DFT results

crystal	space group	functional	result
SnSi₄ (tin silicide)	R3m, #160	DFT (PBEsol)	volumetric mass density 3.391 g/cm3; mean nearest-neighbor separation 2.394 angstrom; cell length a 3.993 angstrom; lattice parameter c 49.17 angstrom; average nearest-neighbor distance at the 4-coordinate Sn site 2.533 angstrom
Hf₂TaS₃Te₃	Cm, #8	rev-vdW-DF2	volumetric mass density 7.620 g/cm3; mean nearest-neighbor separation 2.620 angstrom; cell length a 19.05 angstrom; unit-cell parameter b 3.660 angstrom; lattice parameter c 6.356 angstrom; β angle of the conventional unit cell 90.00 deg